Formula  Case  Functional  Remark  Result
gas-phase reaction AlH(N(CH3)2)2 → AlH(N(CH3)2)(CH3N) + CH3  -  CCSD(T)//PBE0-D3(BJ)  not checked against measurements  reaction enthalpy at 298 K 362.1 kJ mol⁻¹
gaseous BeI2  name: beryllium diiodide  binary-encounter-Bethe (BEB) theory on Hartree-Fock orbitals with an ωB97M-V threshold  not checked against measurements  total cross section for ionization by electron impact at 70 eV 12.0 Å²; total cross section for ionization by electron impact at 100 eV 10.9 Å²; total cross section for ionization by electron impact at 200 eV 7.78 Å²; total cross section for ionization by electron impact at 500 eV 4.23 Å²; total cross section for ionization by electron impact at 1000 eV 2.49 Å²
EtOH adsorbed on dried amorphous SiO2, with strained, exposed Si and 1.4 free OH per nm²  molecular adsorption, coverage 0.69 nm⁻²  rev-vdW-DF2//r2SCAN+rVV10  the same calculation in r2SCAN+rVV10 missed its lab check; one small patch, and a learned potential made the glass; the surface is metastable, as it has a lower form  adsorption energy E_ads (negative = exothermic) -1.33 eV
amorphous Al2O3 with 7.2 OH/nm²  Mo(CO)6 adsorbed on a full inhibitor layer of methanethiol (bound by MeSH + OH* → CH3S* + H2O; 4.5 per nm²), 1.11 nm² surface unit cell, gas-phase pressure of 10 Pa  transition-state theory on HSE06-D3(BJ)//r2SCAN+rVV10  not checked against measurements; one patch of a glass that a learned potential made; the slab has a lower form; with estimated vibrations  log10(θ) at adsorption-desorption equilibrium for the intact molecule, 250 °C, reactions ignored -5.8